Computed values

V₂WSi₆ (C222, no. 21) by HSE03 -> mean density of states in a window of roughly ±0.4 eV centred on EF 0.313 states/eV per atom
Mo₈P₅ (Pm, no. 6) by SG4 -> mean density of states in a window of roughly ±0.4 eV centred on EF 0.564 states/eV per atom
BaLaNi2As2 (P-3m1), Pb substituting for As, 1 in 8 by PBEsol -> mean density of states in a window of roughly ±0.4 eV centred on EF 0.732 states/eV per atom
La₂Pt₄CuSi₃ (C222, no. 21), Ru_{Pt} (site 1 of 3), 1/12 substitution by HISS -> mean density of states in a window of roughly ±0.4 eV centred on EF 0.333 states/eV per atom
G-phase Ti₆Co₇Al₁₆, W_{Ti}, 1/6 substitution by r2SCAN -> mean density of states in a window of roughly ±0.4 eV centred on EF 0.567 states/eV per atom
CuGaTe2 (P3m1) by SCAN -> mean density of states in a window of roughly ±0.4 eV centred on EF 0.234 states/eV per atom
WTlOBr₄ (C2/m, no. 12) by vdW-DF-cx -> mean density of states in a window of roughly ±0.4 eV centred on EF 0.580 states/eV per atom
NiAs-type aluminium arsenide (P6₃/mmc, no. 194), Mg_{Al}, 1/18 substitution by r²SCAN+D3(BJ) -> mean density of states in a window of roughly ±0.4 eV centred on EF 0.255 states/eV per atom
FeCo₃Ni₃ (I4mm, no. 107) by r2SCAN -> mean density of states in a window of roughly ±0.4 eV centred on EF 0.838 states/eV per atom, spin polarisation in the vicinity of the Fermi level -66.43 %, largest atomic spin magnetic moment 2.928 μB
CaCu5-type SrPt₅, Ni_{Pt} (6-fold site), 1/30 substitution by HSE06 -> mean density of states in a window of roughly ±0.4 eV centred on EF 0.519 states/eV per atom
CrAl (P4/nmm) by HSE06 -> mean density of states in a window of roughly ±0.4 eV centred on EF 0.317 states/eV per atom
Ti₅Co₃ (P6₃/mcm, no. 193), neutral Ti_{Co}, 32-site supercell by HSE06 -> mean density of states in a window of roughly ±0.4 eV centred on EF 0.681 states/eV per atom
ZrCo4Pd (F-43m), neutral C interstitial, 24-atom cell by r²SCAN+rVV10 -> mean density of states in a window of roughly ±0.4 eV centred on EF 0.857 states/eV per atom, spin polarisation in the vicinity of the Fermi level -52.96 %, cell spin magnetic moment 24.62 μB, largest atomic spin magnetic moment 1.914 μB
MgNi₂P₂ (I4/mmm, no. 139), Cu_{Ni}, 1/10 substitution by r2SCAN -> mean density of states in a window of roughly ±0.4 eV centred on EF 0.378 states/eV per atom
HfSeTe (P1), neutral Hf vacancy (site 1 of 5), 30-atom cell by HSE06+D3(BJ) -> mean density of states in a window of roughly ±0.4 eV centred on EF 0.228 states/eV per atom
YRhAl5 (P4/mmm) by LDA -> mean density of states in a window of roughly ±0.4 eV centred on EF 0.276 states/eV per atom, Hill shear modulus 69.31 GPa, Hill-averaged Young's modulus 170.6 GPa, elastic modulus C11 201.8 GPa, elastic modulus C12 50.48 GPa, elastic modulus C13 58.88 GPa
Ta₂CrFe (Fm3̄m, no. 225), Cu_{Fe}, 1/8 substitution by LDA -> mean density of states in a window of roughly ±0.4 eV centred on EF 0.695 states/eV per atom
Sc2Se (P-3m1), neutral Se vacancy, 27-atom cell by v2-sregTM -> mean density of states in a window of roughly ±0.4 eV centred on EF 1.199 states/eV per atom
CrB-type tungsten monoboride, vanadium replacing W, 1/14 substitution by r²SCAN+SOC -> mean density of states in a window of roughly ±0.4 eV centred on EF 0.365 states/eV per atom
TaMoCo₅Al (Amm2, no. 38) by r²SCAN+rVV10 -> mean density of states in a window of roughly ±0.4 eV centred on EF 0.790 states/eV per atom
ZrSi2-type hafnium digermanide by PBEsol -> mean density of states in a window of roughly ±0.4 eV centred on EF 0.288 states/eV per atom
WVS₃Se (Imm2, no. 44), Cl_{S} (site 2 of 3), 1/12 substitution by r²SCAN+D3(BJ) -> mean density of states in a window of roughly ±0.4 eV centred on EF 0.178 states/eV per atom, spin polarisation in the vicinity of the Fermi level -50.37 %, cell spin magnetic moment 2.909 μB, largest atomic spin magnetic moment 0.907 μB
Sr₂Rh₃CuGa₄ (P4̄m2, no. 115) by HSE06 -> mean density of states in a window of roughly ±0.4 eV centred on EF 0.409 states/eV per atom
Si₆C₅Ge (P4̄m2, no. 115), neutral V_{C} (site 2 of 3), 48-site supercell by r2SCAN -> mean density of states in a window of roughly ±0.4 eV centred on EF 0.096 states/eV per atom
RuNiCuAl3 (P3m1) by PBEsol -> mean density of states in a window of roughly ±0.4 eV centred on EF 0.454 states/eV per atom
Ta₄NiPt₃Si₄ (P4̄3m, no. 215) by mBEEF -> mean density of states in a window of roughly ±0.4 eV centred on EF 0.789 states/eV per atom
MnFe₅Pd₂ (Pmmm, no. 47), neutral V_{Fe} (next to 10 Fe and 4 Pd), 32-site supercell by PBEsol -> mean density of states in a window of roughly ±0.4 eV centred on EF 0.989 states/eV per atom, spin polarisation in the vicinity of the Fermi level -35.82 %, cell spin magnetic moment 68.16 μB, largest atomic spin magnetic moment 3.371 μB
Co2Au10InSn3 (Cm) by HSE06 -> mean density of states in a window of roughly ±0.4 eV centred on EF 0.257 states/eV per atom, spin polarisation in the vicinity of the Fermi level -6.12 %, largest atomic spin magnetic moment 1.981 μB
Ni₆Cu₂SnPb₁₁ (Pm, no. 6) by PBEsol -> mean density of states in a window of roughly ±0.4 eV centred on EF 0.512 states/eV per atom
TaW₃Se₅Te₃ (Pm, no. 6), neutral Ta_{W} (next to 3 Se and 3 Te), 24-site supercell by rVV10 -> mean density of states in a window of roughly ±0.4 eV centred on EF 0.415 states/eV per atom
indium(III) antimonide (InSb) (P4/nmm, no. 129) by r2SCAN (remark: doubtful: it relaxed to a cell whose proportions differ from the given one's by over 8%) -> mean density of states in a window of roughly ±0.4 eV centred on EF 0.334 states/eV per atom
La3Ag3Zn8 (C2/m), neutral Zn-on-La antisite (site 1 of 2), 28-atom cell by r2SCAN -> mean density of states in a window of roughly ±0.4 eV centred on EF 0.474 states/eV per atom